DFT results

three-step thermal ALD of Mo on the Mo(110) surface with sequential MoO2F2, HI and H2 exposures (doses: 10 Pa for 2 s then 100 Pa for 10 s then 100 Pa for 10 s, with 5 s purges) was studied in a mean-field microkinetic model on rev-vdW-DF2 (worse than guessing on published processes) (remark: this model missed its lab check; saturation is unsure, as dense layers rebuild the surface; no growth of Mo; that may be false, as this functional puts deposition too far uphill), where its net Mo growth per cycle (100 °C) equals 0.00 atoms/nm², its net Mo growth per cycle (200 °C) equals 0.00 atoms/nm² and its net Mo growth per cycle (400 °C) equals 0.00 atoms/nm².
Within a mean-field microkinetic model on optB88-vdW//rev-vdW-DF2 (worse than guessing on published processes), thermally activated (plasma-free) ALD of MoSi2 on tetragonal MoSi2(112) with Si termination, half-cycles in the order MoF5, SiH4 (doses: 10 Pa for 2 s then 100 Pa for 10 s, with 5 s purges) (remark: this model missed its lab check; growth from the precursor alone may be false; saturation is unsure, as dense layers rebuild the surface; unlimited, CVD-like growth from an endless supply of gas, off the film's composition; the amount may depend on the film's assumed reach) is found to have a net Mo growth per cycle (300 °C) of 4.7 atoms/nm² and a net Si growth per cycle (300 °C) of 4.1 atoms/nm².
Mo3Si-on-Mo3Si(110) thermal ALD (Si-terminated starting surface, MoF5 pulse, then SiHCl3 pulse, then H2 pulse) (doses: 10 Pa for 2 s then 100 Pa for 10 s then 100 Pa for 10 s, with 5 s purges) was studied in a mean-field microkinetic model on optB88-vdW//rev-vdW-DF2 (worse than guessing on published processes) (remark: this model missed its lab check; growth from the precursor alone may be false; some by-products' volatility is assumed; saturation is unsure, as dense layers rebuild the surface; self-limited growth, off the film's composition; the amount may depend on the film's assumed reach; growth that counts as self-limited may still rise with the dose), where its net Mo growth per cycle (300 °C) equals 4.3 atoms/nm², its net Si growth per cycle (300 °C) equals 5.5 atoms/nm², its net Mo growth per cycle (400 °C) equals 9.1 atoms/nm² and its net Si growth per cycle (400 °C) equals 16 atoms/nm².